First-principles data

- BaZnAlSi2 (I-4m2): r2SCAN field gradient Vzz (Si) 2.61 ×10²¹ V/m², field gradient's asymmetry (Si) 0.16
- ordered Cs0.5Na0.5GaCl4 (R-3): r²SCAN+rVV10 field gradient Vzz (Cs) -0.92 ×10²¹ V/m², field gradient's asymmetry (Cs) 0.00, quadrupole coupling size (Cs) 0.076 MHz, highest NQR line (Cs) 0.016 MHz, field gradient Vzz (Na) -0.056 ×10²¹ V/m², field gradient's asymmetry (Na) 0.00